Calculated properties

- gallium orthotantalate (Pnc2, No. 30), vanadium atom occupying a Ga lattice site: the study of a defect (r²SCAN, against HSE06's band edges) defect formation energy E_f (EF at midgap, most favorable chemical potentials) -0.09 eV
- K2Pt2Sn (Immm, No. 71): r²SCAN+rVV10 E_f -0.32 eV per atom
- Cs2V5O13(110) surface (I4mm, No. 107): r²SCAN+U surface formation energy 0.52 J/m²
- BaSr3Ti4O12 (Im-3m): r²SCAN+rVV10 magnetic moment 0.00 Bohr magnetons per atom
- Mg3Hf2In3 (Pmmm), (001) surface: learned potential, on a structure that it relaxed and DFT didn't E_ads of CO (MLIP energy and geometry, no DFT relaxation) -2.56 eV
- InAlO2 (R-3m): DFT (r2SCAN) E_f -2.40 eV per atom
- Nb2Sb4O15 (P21, No. 4): DFT (r2SCAN) E_f -1.79 eV per atom
- Fe4Ag (Fmmm): DFT (r2SCAN) shear modulus G 49 GPa, Young's modulus 132 GPa
- Hf5BN4 (I4/m, No. 87), compare: mixture: RPBE V0 (RPBE) 12.42 Å3/atom, ΔEf (RPBE) -1.359 eV per atom
- La5Si3(110) surface (C2/m, No. 12): DFT (r2SCAN) surface formation energy 0.92 J/m²
- tantalum heminitride(211) surface (P42/mnm, No. 136): DFT (r2SCAN) surface formation energy 2.53 J/m²
- K2U3Te4O18 (P-1, No. 2): r²SCAN+rVV10 incompressibility 49 GPa